Simulation summary

* O interstitial near the m-HfO2(001)/a-SiO2 interface, 2.1 Å into the monoclinic HfO2 from interface 1, bonded to 1 O at charge +2, bonded to 1 Hf + 2 Si at charge -2: TASK (remark: one site in one model; a metastable level in HSE06; includes a wider rearrangement of the stack; the defect moves or rebonds away from this site; not converged with the cell's size; the same calculation in HSE06 missed its lab check) ε(0/-1) − E_VBM (monoclinic HfO2) 2.64 eV, ε(-1/-2) − E_VBM (monoclinic HfO2) 1.40 eV